When a substitutional In impurity at a lattice site 4.6 Å beneath the (110) surface of Ta is calculated with RPBE on rescaled rev-vdW-DF2 geometries (remark: the same calculation in rev-vdW-DF2 missed its lab check on pure metals), the substitution energy (In taken from gaseous InH3 minus 3/2 H2, Ta returned to solid Ta) is -1.39 eV.
When one zinc atom incorporated substitutionally on the silicon sublattice of tetragonal MoSi₂ at 2.3 Å below the Mo/Si-terminated (110) surface is calculated with BEEF-vdW on rescaled rev-vdW-DF2 geometries (remark: the same calculation in rev-vdW-DF2 missed its lab check on pure metals), the substitution energy (Zn taken from solid Zn, Si returned to solid Si) is 1.34 eV and the segregation energy (from the like site 4.5 Å deep, negative if this site is favored) is 0.08 eV.
When substitutional Si at a top-layer Ni site of the Ni-terminated δ-Ni₂Si(100) surface (axes b < a < c) is calculated with rev-vdW-DF2 (remark: this method missed its lab check on pure metals; the clean slab may be magnetic), the substitution energy (Si taken from solid Si, Ni returned to ferromagnetic solid Ni) is -0.02 eV.
We ran rev-vdW-DF2 on Sb in place of one Ru atom 2.2 Å below the Ru/Si-terminated CsCl-type RuSi(110) surface (remark: this method missed its lab check on pure metals; metastable, as a structure with a displaced host atom lies over 1 eV lower) and found that its substitution energy (Sb taken from gaseous SbH3 minus 3/2 H2, Ru returned to solid Ru) is 2.86 eV and its segregation energy (from the like site 4.2 Å deep, negative if this site is favored) is -1.11 eV.
We ran RPBE on rescaled rev-vdW-DF2 geometries on one F atom filling a single Ta vacancy 3.3 Å beneath the Si-terminated (10-12) facet of TaSi₂ (F relaxes off the site) (remark: the same calculation in rev-vdW-DF2 missed its lab check on pure metals; a host atom moved far off its site; metastable, as the impurity lies lower away from the site) and found that its substitution energy (F taken from gaseous HF minus ½ H2, Ta returned to solid Ta) is 4.40 eV and its segregation energy (from the like site 4.2 Å deep, negative if this site is favored) is -0.20 eV.
When P in place of one Ni atom 0.5 Å below the Ni/Si-terminated NiSi(111) surface (axes b < a < c, P relaxes off the site) is calculated with r2SCAN+rVV10 on rescaled rev-vdW-DF2 geometries (remark: the same calculation in rev-vdW-DF2 missed its lab check on pure metals), the substitution energy (P taken from gaseous PH3 minus 3/2 H2, Ni returned to ferromagnetic solid Ni) is 0.42 eV and the segregation energy (from the like site 4.0 Å deep, negative if this site is favored) is -2.17 eV.
We ran RPBE on rescaled rev-vdW-DF2 geometries on a substitutional S impurity at a lattice site 3.9 Å beneath the (100) surface of Pd (remark: the same calculation in rev-vdW-DF2 missed its lab check on pure metals) and found that its substitution energy (S taken from gaseous H2S minus H2, Pd returned to solid Pd) is 0.44 eV.
When substitutional Ga on one Al site 4.0 Å below the Al-terminated Al₃Ti(110) surface is calculated with RPBE on rescaled rev-vdW-DF2 geometries (remark: the same calculation in rev-vdW-DF2 missed its lab check on pure metals), the substitution energy (Ga taken from gaseous GaH3 minus 3/2 H2, Al returned to solid Al) is -1.19 eV.
When Si/Ti-terminated Ti₅Si₃(0001) with one outermost Si atom replaced by F (F relaxes off the site) is calculated with BEEF-vdW on rescaled rev-vdW-DF2 geometries (remark: the same calculation in rev-vdW-DF2 missed its lab check on pure metals; metastable, as the impurity lies over 1 eV lower away from the site), the substitution energy (F taken from gaseous HF minus ½ H2, Si returned to solid Si) is 0.05 eV.
We ran r2SCAN+rVV10 on rescaled rev-vdW-DF2 geometries on a substitutional Si impurity at a lattice site 3.6 Å beneath the (100) surface of Cu (remark: the same calculation in rev-vdW-DF2 missed its lab check on pure metals) and found that its substitution energy (Si taken from solid Si, Cu returned to solid Cu) is -0.32 eV and its segregation energy (from the like site 5.4 Å deep, negative if this site is favored) is 0.02 eV.
We ran r2SCAN+rVV10 on rescaled rev-vdW-DF2 geometries on substitutional Cu on one Si site 1.9 Å below the Si-terminated NbSi₂(10-12) surface (remark: the same calculation in rev-vdW-DF2 missed its lab check on pure metals) and found that its substitution energy (Cu taken from solid Cu, Si returned to solid Si) is 1.59 eV and its segregation energy (from the like site 4.1 Å deep, negative if this site is favored) is -0.01 eV.
When Ge in place of one Si atom in the top plane of the Si-terminated MnP-type RhSi(011) surface (axes b < a < c) is calculated with RPBE on rescaled rev-vdW-DF2 geometries (remark: the same calculation in rev-vdW-DF2 missed its lab check on pure metals), the substitution energy (Ge taken from solid Ge, Si returned to solid Si) is 0.21 eV and the segregation energy (from the like site 4.2 Å deep, negative if this site is favored) is -0.47 eV.
When the I_Rh defect 2.3 Å beneath the Al/Rh-terminated (110) surface of RhAl is calculated with BEEF-vdW on rescaled rev-vdW-DF2 geometries (remark: the same calculation in rev-vdW-DF2 missed its lab check on pure metals; metastable, as a structure with a displaced host atom lies over 1 eV lower), the substitution energy (I taken from gaseous HI minus ½ H2, Rh returned to solid Rh) is 5.77 eV and the segregation energy (from the like site 4.3 Å deep, negative if this site is favored) is -1.28 eV.
When Ga in place of one Si atom 4.4 Å below the Si-terminated tetragonal WSi2(112) surface is calculated with r2SCAN+rVV10 on rescaled rev-vdW-DF2 geometries (remark: the same calculation in rev-vdW-DF2 missed its lab check on pure metals), the substitution energy (Ga taken from gaseous GaH3 minus 3/2 H2, Si returned to solid Si) is -0.96 eV.
When W on Zr's site in amorphous Ru50Zr50 (mean over sites) is calculated with r2SCAN meta-GGA (remark: not checked against measurements; a learned potential made the glass; only 1 site gave a value), the substitution energy (against bulk W and bulk Zr) is 1.73 eV.
When Ti in place of one Al atom in the top plane of the Al-terminated θ-CuAl2(001) surface is calculated with rev-vdW-DF2 (remark: this method missed its lab check on pure metals), the substitution energy (Ti taken from solid Ti, Al returned to solid Al) is 0.31 eV and the segregation energy (from the like site 4.7 Å deep, negative if this site is favored) is 0.60 eV.
When a single H-for-Si substitution in the terminating Co/Si plane of CoSi(100) (H sits at the side of the vacancy, whose formation is included) is calculated with BEEF-vdW on rescaled rev-vdW-DF2 geometries (remark: the same calculation in rev-vdW-DF2 missed its lab check on pure metals; the clean slab may be magnetic; run without spin, though it may be magnetic), the substitution energy (H taken from gaseous ½ H2, Si returned to solid Si) is 1.72 eV.
We ran rev-vdW-DF2 on Ni substituting for one Al atom at a depth of 2.5 Å in Al/Sc-terminated Al₃Sc(111) (remark: this method missed its lab check on pure metals) and found that its substitution energy (Ni taken from ferromagnetic solid Ni, Al returned to solid Al) is 0.23 eV and its segregation energy (from the like site 4.9 Å deep, negative if this site is favored) is 0.20 eV.
When the Ge_Ir defect 4.4 Å beneath the Al/Ir-terminated (110) surface of IrAl is calculated with RPBE on rescaled rev-vdW-DF2 geometries (remark: the same calculation in rev-vdW-DF2 missed its lab check on pure metals), the substitution energy (Ge taken from solid Ge, Ir returned to solid Ir) is 3.23 eV.
When one Ni atom filling a single Mo vacancy 0.6 Å beneath the Si-terminated (110) facet of Mo₃Si is calculated with r2SCAN+rVV10 on rescaled rev-vdW-DF2 geometries (remark: the same calculation in rev-vdW-DF2 missed its lab check on pure metals), the substitution energy (Ni taken from ferromagnetic solid Ni, Mo returned to solid Mo) is 0.62 eV and the segregation energy (from the like site 4.1 Å deep, negative if this site is favored) is -0.68 eV.
When the W_Si defect in the topmost plane of the Si-terminated (111) surface of CoSi₂ (W relaxes off the site) is calculated with r2SCAN+rVV10 on rescaled rev-vdW-DF2 geometries (remark: the same calculation in rev-vdW-DF2 missed its lab check on pure metals; the thin clean slab is slightly more stable with its upper planes slid), the substitution energy (W taken from solid W, Si returned to solid Si) is 1.50 eV and the segregation energy (from the like site 6.1 Å deep, negative if this site is favored) is 0.53 eV.
When the Mg_Si defect in the topmost plane of the Si-terminated (011) surface of IrSi (axes b < a < c) is calculated with RPBE on rescaled rev-vdW-DF2 geometries (remark: the same calculation in rev-vdW-DF2 missed its lab check on pure metals), the substitution energy (Mg taken from solid Mg, Si returned to solid Si) is 0.49 eV.
When a substitutional Br impurity at a lattice site 0.7 Å beneath the (10-10) surface of Ru (Br relaxes off the site) is calculated with BEEF-vdW on rescaled rev-vdW-DF2 geometries (remark: the same calculation in rev-vdW-DF2 missed its lab check on pure metals), the substitution energy (Br taken from gaseous HBr minus ½ H2, Ru returned to solid Ru) is -0.57 eV and the segregation energy (from the like site 4.6 Å deep, negative if this site is favored) is -5.01 eV.
We ran rev-vdW-DF2 on Ge in place of one Ti atom 1.3 Å below the Al-terminated γ-TiAl(110) surface (indices of the four-atom cell) (remark: this method missed its lab check on pure metals) and found that its substitution energy (Ge taken from solid Ge, Ti returned to solid Ti) is -0.24 eV and its segregation energy (from the like site 4.2 Å deep, negative if this site is favored) is -0.35 eV.
We ran rev-vdW-DF2 on F substituting for one Al atom at a depth of 4.1 Å in Al/Co-terminated CoAl(110) (F relaxes off the site) (remark: this method missed its lab check on pure metals) and found that its substitution energy (F taken from gaseous HF minus ½ H2, Al returned to solid Al) is 5.28 eV.
We ran rev-vdW-DF2 on the P_Al defect in the topmost plane of the Al-terminated (100) surface of NiAl (remark: this method missed its lab check on pure metals; the clean slab may be magnetic; metastable, as the impurity lies lower away from the site) and found that its substitution energy (P taken from gaseous PH3 minus 3/2 H2, Al returned to solid Al) is -0.33 eV.
We ran RPBE on r2SCAN geometries on Rh on Ti's site in amorphous Ti42Si8N50 (mean over sites) (remark: not checked against measurements; a learned potential made the glass) and found that its substitution energy (against bulk Rh and bulk Ti) is 2.40 eV.
When Ti substituting for one Rh atom 4.5 Å beneath the stepped Rh(211) surface is calculated with RPBE on rescaled rev-vdW-DF2 geometries (remark: the same calculation in rev-vdW-DF2 missed its lab check on pure metals), the substitution energy (Ti taken from solid Ti, Rh returned to solid Rh) is -2.18 eV.
We ran BEEF-vdW on rescaled rev-vdW-DF2 geometries on Ag in place of one Ir atom 3.8 Å below the Ir(100) surface (remark: the same calculation in rev-vdW-DF2 missed its lab check on pure metals; the real surface reconstructs, unlike this one) and found that its substitution energy (Ag taken from solid Ag, Ir returned to solid Ir) is 1.48 eV.
We ran rev-vdW-DF2 on one W atom filling a single Si vacancy 2.1 Å beneath the Sc-terminated (010) facet of ScSi (axes c < a < b, W relaxes off the site) (remark: this method missed its lab check on pure metals; a host atom moved far off its site) and found that its substitution energy (W taken from solid W, Si returned to solid Si) is 3.24 eV.
We ran r2SCAN+rVV10 on rescaled rev-vdW-DF2 geometries on Ru in place of one Si atom in the top plane of the Si-terminated C54-TiSi2(111) surface (axes a < b < c) (remark: the same calculation in rev-vdW-DF2 missed its lab check on pure metals; the clean surface is partly reconstructed) and found that its substitution energy (Ru taken from solid Ru, Si returned to solid Si) is 1.07 eV and its segregation energy (from the like site 4.4 Å deep, negative if this site is favored) is 0.02 eV.
When the F_Si defect in the topmost plane of the Si-terminated (111) surface of NiSi₂ (F relaxes off the site) is calculated with rev-vdW-DF2 (remark: this method missed its lab check on pure metals), the substitution energy (F taken from gaseous HF minus ½ H2, Si returned to solid Si) is 0.92 eV and the segregation energy (from the like site 4.6 Å deep, negative if this site is favored) is -0.75 eV.